Computed values

At the HISS level, WMo$_6$ in I4/mmm, No. 139 shows a calculated band gap of 0.0 eV.
According to HSE06, TaNb$_4$Se$_2$S$_2$ in C2/m, No. 12 has a D(E) averaged from about 0.4 eV below to about 0.4 eV above E$_F$ of 0.375 states/eV per atom.